DFT results

| Compound | System | Theory | Remark | Result |
|---|---|---|---|---|
| β-Si3N4(0001) surface with 6.0 NH2 groups and 6.0 NH groups per nm² | etch step (*N)2GeF2 + HF(g) + H2O(g) → (*N)GeF3···*NH + H2O(g) (HF adding across the Ge-N back bond, with H2O as the proton's relay; once the site has reacted with 1 HF; Ge in place of the reacting Si atom; the site also has a dative bond to *NH2), 1.50 nm² cell | r2SCAN+rVV10 | not checked against measurements | ΔE_rxn with reactants and products at infinite separation -0.69 eV; ΔE on going from isolated reactants to isolated products at the preferred site among those tested -0.80 eV; energy of the adsorbed products relative to the separated reactants -1.30 eV; desorption energy of the gas-phase product 0.61 eV |
| CH2C(C)CC(CH)CH* → CH2C(C)CCCH* + CH* on Ru(10-15) | - | r2SCAN+rVV10//rev-vdW-DF2 | not checked against measurements | reaction energy relative to isolated adsorbed species, without coadsorbate interactions -1.08 eV |
| transition state of the gas-phase protolysis Ir(acac)(cod) + N2H4 → Ir(NH2NH)(cod) + Hacac | singlet path; Hacac: acetylacetone (enol), acac: acetylacetonate, cod: 1,5-cyclooctadiene | ωB97X-D3(BJ) | - | Ir-O distance (breaking bond) 2.10 angstrom; Mayer bond order for the Ir-O bond being cleaved 0.33; H-N distance (breaking bond) 2.37 angstrom; Mayer bond order for the H-N bond being cleaved 0.06; d(Ir–N) of the forming bond 1.96 angstrom; Ir–N Mayer bond order (forming bond) 0.90 |
| ion-pair production in the gas phase (e + GeH3I → GeH2I⁺ + H⁻ + e) | - | ωB97M-V//ωB97X-D3(BJ) | not checked against measurements | thermochemical threshold at 0 K 10.33 eV |
| nickel diffusing along a symmetric Σ3 (111)[1-10] tilt grain boundary in BCC tungsten | - | RPBE | the same calculation in r2SCAN missed its lab check | energy difference between substitutional Ni and the most stable state of Ni there 0.18 eV; energy of interstitial or interstitialcy Ni above the most favourable Ni configuration there 0.00 eV |
| HNEt2 adsorbed on α-cristobalite SiO2(101) with 4.9 single silanols per nm² | coverage 0.61 per nm², intact | ωB97M-V//r2SCAN+rVV10 | the same calculation in r2SCAN+rVV10 missed its lab check; at best metastable, as a reacted form is lower in r2SCAN+rVV10 | adsorption energy, negative when adsorption is favourable -0.92 eV |
| surface-fluorinated wurtzite ZnO(10-10), θ(F) = 11.9 nm⁻² | ligand transfer F* + AlCl(CH3)2 → Cl* + AlF(CH3)2, which hands Cl to a top Zn atom (originally bonded to 4 F and 1 O), 1.34 nm² cell | transition-state theory on RPBE//r2SCAN+rVV10 | r2SCAN+rVV10 missed its lab check on barriers; a higher saddle may lie on the way; a lower path may exist; the products lie above the transition state; the surface is metastable, as it has a lower form | log10(k/s⁻¹) from the adsorbed state at 150 °C 7.9; log10(k/s⁻¹) from the adsorbed state at 250 °C 8.8; log10(k/s⁻¹) from the adsorbed state at 350 °C 9.4 |
| M-phase (P21/c) Hf0.5Zr0.5O2 (011) film with 8 layers of metal ions and vacuum on both sides | Hf and Zr in alternate planes, with 3 × (O replaced by NH) on each face per 38 Å² cell | r2SCAN+rVV10 | not checked against measurements; sensitive to the arrangement of H | effective coordination number (ECN) in cation layer 7, counting from the face with higher E_vac 6.3; effective coordination number (ECN) in cation layer 8, counting from the face with higher E_vac 5.3 |
| CH3 adsorbed on Si-terminated C49-TiSi2(021) (axes a < c < b) | - | optB88-vdW//rev-vdW-DF2 | the same calculation in rev-vdW-DF2 missed its lab check on binding energies | harmonic-oscillator adsorption free energy at 10 Pa, 200 °C -1.38 eV; harmonic-oscillator adsorption free energy at 10 Pa, 300 °C -1.13 eV; harmonic-oscillator adsorption free energy at 10 Pa, 400 °C -0.89 eV |
| hafnon (HfSiO4) | nitrogen substituting for oxygen (NO), in its lowest form at each charge | HSE | not checked against measurements | (0/-1) charge transition level above the VBM 2.61 eV; shift per unit pressure of the (0/-1) defect level measured from the valence band edge, E_T − E_V 4 meV/GPa; pressure coefficient of the (0/-1) transition level relative to the conduction band, as depth below the CBM 20 meV/GPa |
| Ta(NH)Cl4* + HCl* formation from Ta(HCl)(NH)Cl4* on the (10-11) plane of ε-TaN with a terminating N layer | - | rev-vdW-DF2 | this method missed its lab check; a lower path, on which other bonds change too, may exist; a reactant or product has no intact minimum; further bonds break past the saddle | forward barrier E_a,fwd, referenced to the adsorbed reactant 0.59 eV |
| non-crystalline In–Ga–Zn oxide with [In]:[Ga]:[Zn] = 2:1:1 | Zn atom (bonded to 4 O; 3.47 Å from the defect) at an O vacancy holding one H (charge +1; as H on metal; the missing O was bonded to 3 In and 1 Zn; nearest metals In at 1.9 Å, In at 2.2 Å, In at 2.3 Å, Ga at 3.5 Å and Zn at 3.5 Å) | HSE06 on r2SCAN geometries | such values missed their lab check; a learned potential made the glass; includes a lasting rearrangement of the glass | ⁶⁷Zn C_Q 26.6 MHz |
| β-ZrF4(100) with one added ZrF4 unit | ligand transfer F* + SiCl2(CH3)2 → Cl* + SiFCl(CH3)2, which hands Cl to the added Zr atom (originally bonded to 6 F), 1.54 nm² cell | HSE06-D3(BJ)//r2SCAN+rVV10 | r2SCAN+rVV10 missed its lab check on barriers | E_a from the adsorbed state 0.69 eV; transition state energy with respect to the separated reactants 0.01 eV; reverse activation barrier relative to the adsorbed products 0.92 eV; highest overall barrier between any state and a later state, with the desorption step counted 0.89 eV |
| Si-I | zinc-zinc pair (ZnSi–ZnSi), charge -1, spin 1/2, about C2h symmetry, nucleus: Si with 4 Si at 2.34 to 2.36 Å, 2.34 Å from the atom with the most spin, mean of 4 alike | PBEsol on HSE06 geometries | probably depends on the cell's size | Voronoi atomic spin population ρ 0.015 electrons |
| monoclinic (P21/c) ZrO2 with Ca on 3.12% of the cation sites and compensating vacancies on 1.56% of the O sites | clamped to the polar phase's (111) plane at +2% biaxial strain, in its own lowest orientation, one quasi-random Zr31CaO63 cell | r²SCAN | not checked against measurements | shortest lattice parameter of the pseudocubic cell 4.996 angstrom; intermediate pseudocubic lattice constant 5.163 angstrom; longest edge of the pseudocubic cell 5.357 angstrom |
| Mn_Mo in the outermost atomic layer of Mo(110) | - | RPBE on rescaled rev-vdW-DF2 geometries | the same calculation in rev-vdW-DF2 missed its lab check on pure metals | energy change on replacing one Mo with Mn (free-atom Mn and solid Mo references) -3.30 eV; E_seg (vs. equivalent site 4.4 Å deep, negative when this site is preferred) -0.50 eV |